Simulation summary

At the r²SCAN+rVV10 level, a free-standing (001) slab of antipolar orthorhombic (Pbca) HfO2 with 6 cation layers (indexing cell: 10.0 × 5.2 × 5.0 Å, surface substitution: O → 2 F, count on each face: 2 per 52 Å² cell) (remark: not checked against measurements) shows an average bond length d of surface F atoms with 1 cation neighbor of 1.90 Å, an avg. Bader charge of surface F (1-fold cation-coordinated) of -0.68 e, an average bond length of 2-fold coordinated surface F of 2.13 Å, a mean net Bader charge of surface F coordinated to 2 metal atoms of -0.77 e, an average bond length of 3-fold coordinated surface O of 2.10 Å and a mean net Bader charge of surface O coordinated to 3 metal atoms of -1.30 e.
At the r²SCAN+rVV10 level, a free-standing (111) slab of monoclinic (P21/c) ZrO2 with 5 cation layers (1 × (O → 2 F) per face per cell, cell area 49 Å²) (remark: not checked against measurements) shows an average bond length d of surface F atoms with 1 cation neighbor of 1.93 Å, an avg. Bader charge of surface F (1-fold cation-coordinated) of -0.71 e, an average bond length of 2-fold coordinated surface F of 2.15 Å, a mean net Bader charge of surface F coordinated to 2 metal atoms of -0.77 e, an average bond length of 2-fold coordinated surface O of 2.00 Å and a mean net Bader charge of surface O coordinated to 2 metal atoms of -1.24 e.
At the r²SCAN+rVV10 level, a Pca2_1 Hf0.5Zr0.5O2 (111) slab in vacuum (8 cation layers) (polar axis [001], Hf planes alternating with Zr planes, O → 2 F substitution at a coverage of 4 per 45 Å² on each surface) (remark: not checked against measurements) shows a mean bond length of F bound to 1 cation (at the polarization's positive face) of 1.89 Å, a mean Bader charge of F bound to 1 cation (at the polarization's positive face) of -0.65 e, an average bond length of 2-fold coordinated F at the positive polar surface of 2.16 Å, an average Bader charge of 2-fold coordinated F on the positive polar surface of -0.75 e, an average bond length of 3-fold coordinated F at the positive polar surface of 2.26 Å and an average Bader charge of 3-fold coordinated F on the positive polar surface of -0.78 e.